Simulation summary

At the HSE06 ΔSCF level, an O atom (bonded to 3 Al at 1.72 to 1.88 Å; 3.5 Å from the defect's centre; 2.8 Å into the amorphous Al2O3 from the interface) at a Ga dangling bond (backed by two As and one O) with added F (charge 0; at the interface) in a stack of Al2O3 on cation-terminated In0.5Ga0.5As(001) (remark: atoms' shifts narrowly missed their lab check; one small model of the interface; the alloy is an ordered stand-in) shows an oxygen 1s binding energy minus its average over the interior of the amorphous Al2O3 lacking the defect of -1.15 eV.

At the HSE06 ΔSCF on r²SCAN geometries level, an O atom (of a hydroxyl; neighbours Ga at 2.05 Å (which has 3 O), Zn at 2.08 Å (4 O), Ga at 2.15 Å (5 O); H at 0.967 Å; 0.97 Å from the defect) at interstitial H (charge -1; as a hydroxyl; nearest metals Ga at 2.5 Å, Ga at 2.6 Å, Zn at 2.6 Å, Zn at 2.9 Å and Zn at 3.4 Å) in Ga-Zn-O in the amorphous phase (Ga:Zn at. ratio 1:1) (remark: a learned potential made the glass; metals trap two of the electrons; includes a lasting rearrangement of the glass; without the cell's charged background, about 0.2 eV higher per unit of positive charge) shows an O 1s core-level binding energy shift relative to the O average in the defect-free film of 1.23 eV.

According to r²SCAN ΔSCF, an O atom (neighbours Ga at 1.86 Å (which has 4 O), Ga at 1.90 Å (5 O), Ga at 2.13 Å (5 O), Zn at 2.15 Å (3 O); 3.45 Å from the defect) at an O vacancy (charge 0; the missing O was bonded to 2 Ga and 1 Zn; nearest metals Zn at 1.6 Å, Ga at 1.7 Å, Ga at 1.7 Å, Ga at 3.2 Å and Ga at 3.7 Å) in amorphous Ga-Zn oxide (Ga:Zn = 5:1) (remark: not checked against measurements; a learned potential made the glass) has an O 1s core-level binding energy shift relative to the O average in the defect-free film of -0.27 eV.

At the HSE06 ΔSCF on r²SCAN geometries level, an O atom (of a hydroxyl; neighbours Zn at 1.97 Å (which has 4 O), Zn at 2.13 Å (4 O), In at 2.30 Å (5 O); H at 1.006 Å; 1.01 Å from the defect) at interstitial H (charge -1; as a hydroxyl; nearest metals Zn at 2.3 Å, Zn at 2.3 Å, Zn at 2.5 Å, Zn at 2.5 Å and In at 2.6 Å) in In-Zn-O in the amorphous phase (In:Zn at. ratio 1:5) (remark: a learned potential made the glass; it may ionize in a larger cell; metals trap two of the electrons, and in HSE06 such forms are almost never as stable as charge +1; without the cell's charged background, about 0.2 eV higher per unit of positive charge) shows an O 1s core-level binding energy shift relative to the O average in the defect-free film of 1.44 eV.

According to PBEsol ΔSCF on r²SCAN+rVV10 geometries, an O atom (bonded to C) of intact adsorbed RuCpEt(CO)2 on (-111)-oriented monoclinic HfO2 after surface hydroxylation (2.3 × 10¹⁴ terminal and 2.3 × 10¹⁴ bridging OH groups/cm²) (coverage 0.76 × 10¹⁴ cm⁻²) (remark: not checked against measurements) has a core-level O 1s binding-energy shift (relative to O bonded to C in gaseous RuCpEt(CO)2) of -0.04 eV.

According to LAK ΔSCF on r²SCAN geometries, an O atom (bonded to 1 Al at 1.78 Å, 2 Mo at 2.02 to 2.15 Å and 1 La at 2.35 Å; bonded to the added La; 1.4 Å outside the electrode's outer plane) at La on Mo's site (0.6 Å outside the electrode's outer plane) in a stack of Mo(110)/a-Al2O3/Mo(110) stack with 6.2 extra O atoms per nm² (remark: atoms' shifts narrowly missed their lab check; one small model of the interface; the stack has a lower, rebuilt form; the shift's zero is unsure by a few tenths of an eV) has a ΔE_B(O 1s) relative to the mean E_B 3 to 5.5 Å from the metal in amorphous Al2O3 without the defect of -1.33 eV.

At the HSE06 ΔSCF on r²SCAN+rVV10 geometries level, an O atom (in OH; bonded to H, and to 2 La of the surface; accepting an H bond from O) of reacted H2O2 (split into 2 × OH (on La)) on bare hexagonal La2O3(0001) (coverage 0.83 per nm²) (remark: not checked against measurements; other products may be lower; a little less sure, as it converged slowly) shows a ΔE_B(O 1s) relative to gas-phase H2O2 (O bonded to H and O) of -5.77 eV.

At the LAK ΔSCF on r²SCAN geometries level, a random atom in amorphous multicomponent oxide with In, Ga and Zn cations in a mole ratio of 1:3:6 (defect-free) (remark: not checked against measurements; a learned potential made the glass) shows an O 1s core-level shift (CLS) from the mean O 1s binding energy of the defect-free film, averaged over the 6 sites with 1 In and 3 Zn nearest neighbours of -0.36 eV, a ΔE_B(O 1s) relative to the O average in the defect-free film (mean of the 3 sites coordinated to 4 Zn) of -0.06 eV, an average Zn 2p chemical shift from the mean zinc binding energy in the defect-free film (16 sites) of 0.05 eV, a Zn 2p BE shift vs. the defect-free film's Zn mean (lowest of 16 sites) of -0.53 eV, a highest Zn 2p core-level shift among 16 sites, relative to the mean Zn 2p binding energy of the defect-free film of 0.63 eV and a Zn 2p binding energy shift scatter (1σ, 16 sites) of 0.33 eV.

At the LAK ΔSCF on r²SCAN geometries level, an O atom (neighbours Ga at 1.82 Å (which has 4 O), Ga at 1.88 Å (5 O), Ga at 1.93 Å (4 O); 2.4 Å from the defect) at an O vacancy holding one H (charge -1; as H on metal; the missing O was bonded to 3 Ga; nearest metals Ga at 1.4 Å, Ga at 1.5 Å, Ga at 2.6 Å, Ga at 2.8 Å and Ga at 3.4 Å) in amorphous Ga2O3 (remark: not checked against measurements; a learned potential made the glass; the structure isn't a minimum in HSE06; metals trap two of the electrons; without the cell's charged background, about 0.2 eV higher per unit of positive charge) shows an O 1s core-level binding energy shift relative to the O average in the defect-free film of -0.08 eV.

At the r²SCAN ΔSCF on HSE06 geometries level, an O atom (bonded to 2 Si at 1.59 to 1.65 Å with an angle of 168°; 3.1 Å from the defect's centre; 1.0 Å into the Si from the interface) at a Si dangling bond (backed by three Si, a model of the Pb1 centre) with added O (charge +1; 0.8 Å into the Si from the interface) in a stack of SiO2 on Si(001) (remark: atoms' shifts narrowly missed their lab check; one small model of the interface; the defect has rebonded away from its first site; a final state kept from drawing electrons into an empty level) shows an O 1s core-level shift (CLS) referenced to the same atom in the defect-free cell of 0.61 eV.

At the r²SCAN ΔSCF on HSE06 geometries level, an O atom (bonded to 1 Si at 1.57 Å and 1 Hf at 1.99 Å with an angle of 127°; 2.5 Å from the defect's centre; 0.3 Å into the amorphous HfO2 from the SiO2/HfO2 interface nearest the channel's upper face) at an O vacancy (charge 0; 2.7 Å into the amorphous HfO2 from the SiO2/HfO2 interface nearest the channel's upper face) in a stack of HfO2/SiO2/(001) Si heterostructure (remark: atoms' shifts narrowly missed their lab check; one small model of the interface) shows an O 1s core-level shift (CLS) referenced to the same atom in the defect-free cell of 0.04 eV.

At the HSE06 ΔSCF on r²SCAN geometries level, a H–vacancy defect pair (H(i)–V(O)) in hexagonal GeO2 (charge -1, atom: O with 1 H at 0.97 Å, 2 Ge at 2.01 to 2.02 Å and 2 O at 2.52 to 2.53 Å, part of the defect) (remark: such values missed their lab check) shows an O 1s core-level binding energy shift from the defect-free crystal of -0.86 eV.

According to r²SCAN ΔSCF, an O atom (of a hydroxyl; neighbours Zn at 2.09 Å (which has 5 O), In at 2.15 Å (5 O), In at 2.16 Å (5 O); H at 0.995 Å; 0.99 Å from the defect) at interstitial H (charge -1; as a hydroxyl; nearest metals Zn at 2.2 Å, Zn at 2.5 Å, Zn at 2.6 Å, In at 2.8 Å and In at 2.9 Å) in In-Zn-O in the amorphous phase (In:Zn at. ratio 1:2) (remark: a learned potential made the glass; it may ionize in a larger cell; metals trap two of the electrons, and in HSE06 such forms are almost never as stable as charge +1; without the cell's charged background, about 0.2 eV higher per unit of positive charge) has an O 1s core-level binding energy shift relative to the O average in the defect-free film of 1.02 eV.

According to PBEsol ΔSCF on HSE06 geometries, an added O atom (bonded to 3 Zr at 2.03 to 2.30 Å; 3.2 Å into the amorphous ZrO2 from the SiO2/ZrO2 interface nearest the channel's lower face) at interstitial O (charge -2; 3.2 Å into the amorphous ZrO2 from the SiO2/ZrO2 interface nearest the channel's lower face) in a stack of ZrO2/SiO2/(001) Si heterostructure (remark: atoms' shifts narrowly missed their lab check; one small model of the interface; includes a wider rearrangement of the stack; includes this model's interface dipole) has an O 1s binding energy shift with respect to the average peak position within the amorphous SiO2 on top of the channel without the defect of -1.87 eV, an initial-state part of the O 1s shift relative to the mean line inside the amorphous SiO2 on the channel's upper face without the defect of -0.31 eV and an O 1s shift, final-state (screening) part, relative to the mean line inside the defect-free amorphous SiO2 on the upper face of the channel of -1.56 eV.

At the HSE06 ΔSCF on r²SCAN geometries level, an O atom (of a hydroxyl; neighbours In at 2.25 Å (which has 6 O), In at 2.36 Å (6 O), In at 2.37 Å (4 O); H at 0.999 Å; 1.0 Å from the defect) at interstitial H (charge -1; as a hydroxyl; nearest metals In at 2.6 Å, In at 2.6 Å, In at 2.7 Å, Ga at 3.1 Å and In at 3.1 Å) in amorphous multicomponent oxide with In, Ga and Zn cations in a mole ratio of 4:1:1 (remark: a learned potential made the glass; metals trap two of the electrons, and in HSE06 such forms are almost never as stable as charge +1; includes a lasting rearrangement of the glass; without the cell's charged background, about 0.2 eV higher per unit of positive charge) shows an O 1s core-level binding energy shift relative to the O average in the defect-free film of 1.41 eV.

According to HSE06 ΔSCF, an O atom (bonded to 1 Si at 1.59 Å and 1 Hf at 2.02 Å with an angle of 160°; 5.0 Å from the defect's centre; 0.2 Å into the amorphous SiO2 from the interface) at interstitial O (charge -2; 1.4 Å into the amorphous SiO2 from the interface) in a stack of amorphous HfO2 film on amorphous SiO2 (remark: atoms' shifts narrowly missed their lab check; one small model of the interface; includes a wider rearrangement of the stack; a lower structure may be missing; includes this model's interface dipole) has an oxygen 1s binding energy minus its average over the interior of the amorphous HfO2 lacking the defect of -0.08 eV.